Calculations on Zr_Mg in cubic MgO [Fm-3m] (charge 0, spin 1, about D4h symmetry, nucleus: O with 5 Mg at 1.98 to 2.12 Å and 1 Zr at 2.28 Å, 2.28 Å from the atom with the most spin, mean of 2 alike) with DFT-HSE06 yield an a_iso(¹⁷O) of -0.13 MHz, an axial component of the ¹⁷O hyperfine tensor, (A∥ − A_iso)/2 of 3.28 MHz, a ¹⁷O quadrupole coupling constant of -0.13 MHz, an EFG asymmetry (V_xx − V_yy)/V_zz of 0.00, a Voronoi atomic spin population ρ of 0.105 electrons and a l = 1 component of the spin population in the atom's PAW sphere of 0.033 electrons.